TiAu2 in I4/mmm, on the r2SCAN structure | RPA (remark: from hcp Ti) | formation energy: -0.44 eV/atom
rock-salt cesium fluoride | r²SCAN | formation energy: -2.86 eV/atom; vs experiment: formation enthalpy = -530.8 kJ/mol (B1, 298 K)
hexagonal WC in P-6m2 | optB88-vdW | formation energy: -0.19 eV/atom; vs experiment: formation enthalpy = -38 kJ/mol, or -0.197 eV/atom (298 K)
lanthanum magnesium titanate in P21/c | HSE | formation energy: -3.40 eV/atom